{"formula": "tetragonal Nb3Si(2 1 0) surface", "xc": "r²SCAN", "surface energy σ [J/m2]": 2.50}
{"formula": "Bi1 Ca1 La1 O6 Sr1(1 1 -2) surface", "sg": "Pc, monoclinic", "xc": "r²SCAN", "remark": "may be polar", "surface energy σ [J/m2]": 1.16}
{"formula": "Ag1 Cu6 Ga6(0 3 1) surface", "sg": "Immm, orthorhombic", "xc": "r²SCAN", "surface energy σ [J/m2]": 0.95}
{"formula": "As2 S5(0 1 1) surface", "sg": "Fdd2, orthorhombic", "xc": "r2SCAN+rVV10", "surface energy σ [J/m2]": 0.24}
{"formula": "Be2 P4 Si1 Sn1(0 0 1) surface", "sg": "I-4, tetragonal", "xc": "r²SCAN", "surface energy σ [J/m2]": 1.21}
{"formula": "monoclinic Ba2TiO4(0 1 0) surface", "xc": "r2SCAN+rVV10", "surface energy σ [J/m2]": 0.83}
{"formula": "Ge1 P1 Sc2(1 0 1) surface", "sg": "Cmcm, orthorhombic", "xc": "r²SCAN", "surface energy σ [J/m2]": 0.92}
{"formula": "In2 Mg1 Sr1(0 1 0) surface", "sg": "Pnma, orthorhombic", "xc": "r2SCAN+rVV10", "surface energy σ [J/m2]": 0.81}
{"formula": "Sr2PtAs2", "sg": "Immm", "case": "(011) surface", "xc": "r²SCAN", "surface energy σ [J/m2]": 0.56}
{"formula": "Ag2 Ba6 Zn1(0 0 1) surface", "sg": "Fmmm, orthorhombic", "xc": "r²SCAN", "surface energy σ [J/m2]": 0.38}
{"formula": "Ag3 Al2 Rb1(20-21) surface", "sg": "P6/mmm, hexagonal", "xc": "r²SCAN", "surface energy σ [J/m2]": 0.52}
{"formula": "As2 Ca1 Cu1 Y1(11-20) surface", "sg": "P6_3mc, hexagonal", "xc": "r²SCAN", "surface energy σ [J/m2]": 1.01}
{"formula": "Ag1 Al1 Mg2 Te4(1 0 2) surface", "sg": "I-42m, tetragonal", "xc": "r²SCAN", "surface energy σ [J/m2]": 0.37}
{"formula": "chalcopyrite BeSnAs2(1 1 6) surface", "xc": "r²SCAN", "surface energy σ [J/m2]": 0.90}
{"formula": "Nb5Bi", "sg": "Cmmm", "case": "(131) surface", "xc": "r²SCAN", "surface energy σ [J/m2]": 1.70}
{"formula": "Al3 Hf2 Ru1(20-21) surface", "sg": "P6_3/mmc, hexagonal", "xc": "GGA-PBEsol", "surface energy σ [J/m2]": 1.97}
{"formula": "Ca1 Pb3 Se4(1 1 0) surface", "sg": "Cmmm, orthorhombic", "xc": "r²SCAN", "surface energy σ [J/m2]": 0.36}
{"formula": "Al2 Ga1 Ni2(11-20) surface", "sg": "P-3m1, trigonal", "case": "without spin polarization", "xc": "GGA-PBEsol", "surface energy σ [J/m2]": 1.76}
{"formula": "Ir1 O5 Sr2(1 0 2) surface", "sg": "Pnma, orthorhombic", "xc": "r²SCAN", "surface energy σ [J/m2]": 0.87}
{"formula": "Ge1 S3 Tl2(1 1 1) surface", "sg": "P-1, triclinic", "xc": "r²SCAN", "surface energy σ [J/m2]": 0.16}
{"formula": "O5 Y2 Zr1(1 0 -1) surface", "sg": "C2/c, monoclinic", "xc": "r²SCAN", "remark": "perhaps lowered by a distortion", "surface energy σ [J/m2]": 1.32}
{"formula": "Fe5 P4 Ti3(1 1 2) surface", "sg": "Pm, monoclinic", "xc": "r²SCAN", "surface energy σ [J/m2]": 1.82}
{"formula": "Au1 Ta2(2 0 1) surface", "sg": "P4_2/mnm, tetragonal", "xc": "r²SCAN", "surface energy σ [J/m2]": 2.56}
{"formula": "Au1 Si1(1 0 0) surface", "sg": "Cmcm, orthorhombic", "xc": "GGA-PBEsol", "surface energy σ [J/m2]": 0.71}
{"formula": "Bi3 Cu2 O14 Sb3(21-31) surface", "sg": "R-3m, rhombohedral", "xc": "r2SCAN+rVV10", "surface energy σ [J/m2]": 1.13}
{"formula": "Ba2 Cl1 Cu1 O2(10-11) surface", "sg": "R-3m, rhombohedral", "xc": "r²SCAN", "surface energy σ [J/m2]": 0.59}
{"formula": "In2 O1 Sc6(1 0 0) surface", "sg": "Fm-3m, cubic", "xc": "r²SCAN", "surface energy σ [J/m2]": 1.26}
{"formula": "Al1 Co2 Fe1(1 1 0) surface", "sg": "Fm-3m, cubic", "xc": "r²SCAN", "surface energy σ [J/m2]": 2.53}
{"formula": "Rh2HfSi", "sg": "Cmcm", "case": "(130) surface", "xc": "r²SCAN", "surface energy σ [J/m2]": 1.88}
{"formula": "Ag2 Ga1 Te3(0 0 1) surface", "sg": "Cc, monoclinic", "xc": "r2SCAN+rVV10", "surface energy σ [J/m2]": 0.36}
{"formula": "In1 Sc3(1 1 1) surface", "sg": "Pm-3m, cubic", "xc": "r²SCAN", "surface energy σ [J/m2]": 1.18}
{"formula": "MgNiTe2", "sg": "P-3m1", "case": "(10-10) surface", "xc": "r²SCAN", "surface energy σ [J/m2]": 0.47}